Simulation summary

According to binary-encounter-Bethe (BEB) theory on G0W0 levels//ωB97X-D3(BJ), gaseous IrCp(thf) (name: (cyclopentadienyl)(tetrahydrofuran)iridium) (remark: not checked against measurements; a ground state's spin is unsure) has a k$_{ion}$ (Maxwellian electrons, k$_{BT}$ = 2 eV) of 4.8e-15 m³/s, a k$_{ion}$ (Maxwellian electrons, k$_{BT}$ = 3 eV) of 2e-14 m³/s, a k$_{ion}$ (Maxwellian electrons, k$_{BT}$ = 5 eV) of 8.2e-14 m³/s and a k$_{ion}$ (Maxwellian electrons, k$_{BT}$ = 10 eV) of 3.1e-13 m³/s.
According to binary-encounter-Bethe (BEB) theory on G0W0 levels//ωB97X-D3(BJ), gaseous IrCp(PH3) (name: (cyclopentadienyl)(phosphine)iridium) (remark: not checked against measurements) has a k$_{ion}$ (Maxwellian electrons, k$_{BT}$ = 2 eV) of 2.6e-15 m³/s, a k$_{ion}$ (Maxwellian electrons, k$_{BT}$ = 3 eV) of 1.3e-14 m³/s, a k$_{ion}$ (Maxwellian electrons, k$_{BT}$ = 5 eV) of 5.8e-14 m³/s and a k$_{ion}$ (Maxwellian electrons, k$_{BT}$ = 10 eV) of 2.3e-13 m³/s.
At the binary-encounter-Bethe (BEB) theory on G0W0 levels//ωB97X-D3(BJ) level, gaseous GaBr3(PMe3) (name: tribromo(trimethylphosphine)gallium) (remark: not checked against measurements) shows a k$_{ion}$ (Maxwellian electrons, k$_{BT}$ = 2 eV) of 1e-15 m³/s, a k$_{ion}$ (Maxwellian electrons, k$_{BT}$ = 3 eV) of 7.9e-15 m³/s, a k$_{ion}$ (Maxwellian electrons, k$_{BT}$ = 5 eV) of 4.8e-14 m³/s and a k$_{ion}$ (Maxwellian electrons, k$_{BT}$ = 10 eV) of 2.3e-13 m³/s.
At the binary-encounter-Bethe (BEB) theory on G0W0 levels//ωB97X-D3(BJ) level, gaseous Hf(iPr)Cl3 (name: trichloro(isopropyl)hafnium) (remark: not checked against measurements) shows a k$_{ion}$ (Maxwellian electrons, k$_{BT}$ = 2 eV) of 4.4e-16 m³/s, a k$_{ion}$ (Maxwellian electrons, k$_{BT}$ = 3 eV) of 4.2e-15 m³/s, a k$_{ion}$ (Maxwellian electrons, k$_{BT}$ = 5 eV) of 3e-14 m³/s and a k$_{ion}$ (Maxwellian electrons, k$_{BT}$ = 10 eV) of 1.6e-13 m³/s.
According to binary-encounter-Bethe (BEB) theory on G0W0 levels//ωB97X-D3(BJ), gaseous Te(SiH3) (name: (silyl)tellurium) (remark: not checked against measurements) has a k$_{ion}$ (Maxwellian electrons, k$_{BT}$ = 2 eV) of 7.4e-16 m³/s, a k$_{ion}$ (Maxwellian electrons, k$_{BT}$ = 3 eV) of 4.7e-15 m³/s, a k$_{ion}$ (Maxwellian electrons, k$_{BT}$ = 5 eV) of 2.4e-14 m³/s and a k$_{ion}$ (Maxwellian electrons, k$_{BT}$ = 10 eV) of 9.9e-14 m³/s.
At the binary-encounter-Bethe (BEB) theory on G0W0 levels//ωB97X-D3(BJ) level, gaseous OsO2 (name: osmium dioxide) (remark: not checked against measurements) shows a k$_{ion}$ (Maxwellian electrons, k$_{BT}$ = 2 eV) of 1.7e-16 m³/s, a k$_{ion}$ (Maxwellian electrons, k$_{BT}$ = 3 eV) of 1.5e-15 m³/s, a k$_{ion}$ (Maxwellian electrons, k$_{BT}$ = 5 eV) of 1e-14 m³/s and a k$_{ion}$ (Maxwellian electrons, k$_{BT}$ = 10 eV) of 5.5e-14 m³/s.
At the binary-encounter-Bethe (BEB) theory on G0W0 levels//ωB97X-D3(BJ) level, gaseous Mg(allyl) (name: (allyl)magnesium) (remark: not checked against measurements) shows a k$_{ion}$ (Maxwellian electrons, k$_{BT}$ = 2 eV) of 1.6e-15 m³/s, a k$_{ion}$ (Maxwellian electrons, k$_{BT}$ = 3 eV) of 7.4e-15 m³/s, a k$_{ion}$ (Maxwellian electrons, k$_{BT}$ = 5 eV) of 3.1e-14 m³/s and a k$_{ion}$ (Maxwellian electrons, k$_{BT}$ = 10 eV) of 1.1e-13 m³/s.
At the binary-encounter-Bethe (BEB) theory on Hartree-Fock orbitals with an ωB97M-V threshold level, gaseous NbF5(thf) (name: pentafluoro(tetrahydrofuran)niobium) (remark: not checked against measurements) shows a k$_{ion}$ (Maxwellian electrons, k$_{BT}$ = 2 eV) of 7.7e-17 m³/s, a k$_{ion}$ (Maxwellian electrons, k$_{BT}$ = 3 eV) of 1e-15 m³/s, a k$_{ion}$ (Maxwellian electrons, k$_{BT}$ = 5 eV) of 1e-14 m³/s and a k$_{ion}$ (Maxwellian electrons, k$_{BT}$ = 10 eV) of 7.8e-14 m³/s.
At the binary-encounter-Bethe (BEB) theory on Hartree-Fock orbitals with an ωB97M-V threshold level, gaseous Cr(C2H4)(CO)4 (name: tetracarbonyl(ethylene)chromium) (remark: not checked against measurements) shows a k$_{ion}$ (Maxwellian electrons, k$_{BT}$ = 2 eV) of 5.2e-16 m³/s, a k$_{ion}$ (Maxwellian electrons, k$_{BT}$ = 3 eV) of 3.3e-15 m³/s, a k$_{ion}$ (Maxwellian electrons, k$_{BT}$ = 5 eV) of 1.9e-14 m³/s and a k$_{ion}$ (Maxwellian electrons, k$_{BT}$ = 10 eV) of 1.1e-13 m³/s.
According to binary-encounter-Bethe (BEB) theory on G0W0 levels//ωB97X-D3(BJ), gaseous Nb(NMe2)5 (name: pentakis(dimethylamido)niobium) (remark: not checked against measurements) has a k$_{ion}$ (Maxwellian electrons, k$_{BT}$ = 2 eV) of 2.6e-15 m³/s, a k$_{ion}$ (Maxwellian electrons, k$_{BT}$ = 3 eV) of 1.6e-14 m³/s, a k$_{ion}$ (Maxwellian electrons, k$_{BT}$ = 5 eV) of 8.3e-14 m³/s and a k$_{ion}$ (Maxwellian electrons, k$_{BT}$ = 10 eV) of 3.9e-13 m³/s.
According to binary-encounter-Bethe (BEB) theory on G0W0 levels//ωB97X-D3(BJ), gaseous MnI3 (name: manganese triiodide) (remark: not checked against measurements; spin-contaminated) has a k$_{ion}$ (Maxwellian electrons, k$_{BT}$ = 2 eV) of 1.1e-15 m³/s, a k$_{ion}$ (Maxwellian electrons, k$_{BT}$ = 3 eV) of 7.5e-15 m³/s, a k$_{ion}$ (Maxwellian electrons, k$_{BT}$ = 5 eV) of 4.1e-14 m³/s and a k$_{ion}$ (Maxwellian electrons, k$_{BT}$ = 10 eV) of 1.8e-13 m³/s.
According to binary-encounter-Bethe (BEB) theory on Hartree-Fock orbitals with an ωB97M-V threshold, gaseous CoCp(CO)(thf) (name: carbonyl(cyclopentadienyl)(tetrahydrofuran)cobalt) (remark: not checked against measurements; its ionization threshold is unsure; a ground state's spin is unsure) has a k$_{ion}$ (Maxwellian electrons, k$_{BT}$ = 2 eV) of 1.4e-15 m³/s, a k$_{ion}$ (Maxwellian electrons, k$_{BT}$ = 3 eV) of 7.4e-15 m³/s, a k$_{ion}$ (Maxwellian electrons, k$_{BT}$ = 5 eV) of 3.7e-14 m³/s and a k$_{ion}$ (Maxwellian electrons, k$_{BT}$ = 10 eV) of 1.7e-13 m³/s.